| compound | case | theory | remark | result |
|---|---|---|---|---|
| aqueous oxidation of the Ge-Ge bond of GeH-Ge at a corner of a ten-atom cage cut from germanium and capped with H, as on a (111) face (a cluster model of germanium) by HO2⁻ | 3 further explicit waters, etchant at 1 mol/L, multistep oxidation | PBE0-D3(BJ)/SMD//B3LYP-D4 | this method missed its lab check; ωB97M-V's barriers for Ge and SiGe are far above those from measured etch rates | activation free energy at 25 °C (largest rise from the reactants or any earlier minimum) 108.7 kJ/mol; log10(k_Eyring/s⁻¹) per bond at 25 °C with 1 mol/L etchant -6.3 |
| scission of the Si-N bond of Si(NH2)2F-NHSiH3 (a Si3N4 model cluster) by H2PO4⁻ in aqueous solution | 3 further explicit waters, etchant at 1 mol/L, associative path | r²SCAN-D4/SMD//B3LYP-D4 | this method missed its lab check; probably overstates the barrier, as another protonated group would leave first; rough, as its top isn't a saddle; B3LYP-D4 and ωB97M-V disagree, so the saddle may be misplaced; ωB97M-V's Si-N barriers are far below those from measured etch rates | ΔG‡(25 °C, largest rise from reactants or any earlier minimum, incl. off-path) 59.1 kJ/mol; log10(k_Eyring/s⁻¹) per bond at 25 °C with 1 mol/L etchant 2.4 |